Computed values

TaNiP [P63/mmc] was studied in DFT-r2SCAN, where its mass per unit volume equals 11.32 g cm⁻³, its nearest-neighbor distance averaged over all atoms equals 2.309 Å, its length of lattice vector a equals 3.642 Å, its c equals 6.909 Å and its mean distance d_avg of the 12 nearest atoms from the Ta site equals 2.721 Å.
Sc3Ru2Tl [P4/mmm, no. 123] was studied in DFT-PBEsol, where its incompressibility equals 113 GPa.
Within DFT-HSE06, Zr2FeIn [P4/mmm] (remark: doubtful: it relaxed to a cell whose proportions differ from the given one's by over 8%) is found to have a heat of formation of -0.20 eV/atom.
CaHfSi2O7 [C2, no. 5] was studied in r²SCAN+D3(BJ), where its CBM effective mass equals 0.63 m0.